DFT results

ordered Au2S0.5Se0.5 in Amm2
functional: PBE
remark: doubtful
mean nearest-neighbour distance: 2.417 Å
lattice parameter a: 7.327 Å
length of lattice vector c: 9.133 Å

Co2GaAl in P4/mmm, +1% uniaxial strain along [110]
functional: PBE
volume: 12 Å³/atom

TiNbVN3 in Imm2
functional: MACE-MPA-0 (machine-learned potential)
remark: without LO-TO splitting
highest phonon wavenumber at q = 0 (without LO–TO splitting): 537 1/cm

TaNbAl6 in C2/m, C2/m order with 83% unlike pairs
functional: PBEsol
crystallographic density Dx: 5.803 g cm⁻³
mean nearest-neighbour distance: 2.702 Å
lattice parameter a: 9.347 Å
b lattice parameter: 11.47 Å
length of lattice vector c: 7.650 Å
cell angle beta (conventional cell): 114.2 °

ordered Hg0.25Mg0.75S0.75Se0.25 in P3m1
functional: PBE
volume: 25 Å³/atom

Cs4K2Ni2O5 in C2/m
functional: PBE+U
magnetic moment: 0.0 μB per atom

HfSiCSn in P3m1
functional: PBE
electronic density of states near the Fermi level (within about 0.2 eV): 0.440 states/eV per atom

Zn4Ta2O9 in P-3c1, -1.5% biaxial strain in the (0001) plane
functional: LDA
volume: 10 Å³/atom

MoTaNbC3 in I4mm
functional: SevenNet-l3i5 (machine-learned potential)
formation energy: -0.4 eV atom⁻¹

MgCdGa4O8 in F-43m, +2% biaxial strain in the (001) plane, other dimensions held
functional: HSE06@PBE
calculated minimum direct band gap: 3.338 eV

ordered Ga0.75Al0.25As in P3m1
functional: HSE06@PBE
calculated minimum direct band gap: 1.370 eV
experiment: Ga0.75Al0.25As (alloy, F-43m): band gap 1.81 eV (film, 300 K, direct, reflectivity)

Nb4CN3 in Amm2, Amm2 order
functional: PBEsol
electronic density of states near the Fermi level (within about 0.4 eV): 0.340 states/eV per atom

BaHfAu8Sb4 in C2/m
functional: PBE
electronic density of states near the Fermi level (within about 0.4 eV): 0.420 states/eV per atom

ScIn3N4 in Pm-3m
functional: PBE
lattice parameter a: 4.668 Å
crystallographic density Dx: 7.272 g cm⁻³
mean nearest-neighbour distance: 2.334 Å
shortest In nearest-neighbour distance: 2.334 Å
longest center-to-vertex distance in the In coordination polyhedron: 2.334 Å

Ti7IrSi8 in Pm, -0.5% biaxial strain in the (001) plane
functional: PBEsol
longest center-to-vertex distance in the Ti coordination polyhedron: 2.730 Å
strain along the (001) plane normal: 0.540 %

Cu3Au-type Ni3Pt
functional: PBE
magnetic moment: 0.6 μB per atom
experiment: saturation moment per atom 0.38 μB (Cu3Au type (L1_2), ordered, annealed, ordered; extrapolated to 0 K)

TiNbN2 in P4/mmm
functional: PBEsol
formation energy: -1.6 eV atom⁻¹

PdPt2NiSi4 in Pm, +4.5% shear strain between [001] and [100]
functional: PET-OMAD-S (machine-learned potential)
strain energy: 9.160 meV atom⁻¹
shearing stress: 4.630 GPa

ordered Hf0.5Zr0.5S2, 2D form, +0.75% biaxial strain in its plane
functional: LAK
electron affinity: 5.1 eV

AgAsO2 in C2, +1.5% uniaxial strain along [001]
functional: PBEsol
volume: 16 Å³/atom

ordered In1.5Al0.5O3 in R3
functional: HSE06@PBE
calculated band gap: 3.1 eV

Ge3Hf3N8 in P-6, +2% biaxial strain in the (0001) plane
functional: PBEsol
volume: 15 Å³/atom

ordered In0.5Ga0.5 in Aem2, +2.4% uniaxial strain along [001]
functional: PBE
volume: 26 Å³/atom

Bi2S3, sheet
functional: PBE
electron affinity: 5.4 eV